DFT results

LAK on r²SCAN geometries gives an In atom (bonded to 5 O and 1 H; to 6 O without the defect; 1.89 Å from the defect) at an O vacancy holding one H (charge +1; as H on metal; the missing O was bonded to 2 In, 1 Ga and 1 Zn; nearest metals In at 2.1 Å, Zn at 2.2 Å, Ga at 2.2 Å, In at 2.8 Å and Ga at 3.3 Å) in amorphous InGaZnO4 (cooled at 3 K/ps) (remark: such values missed their lab check, which had only other elements; a learned potential made the glass; includes a lasting rearrangement of the glass) a QCC C_Q for In-115 of 114 MHz.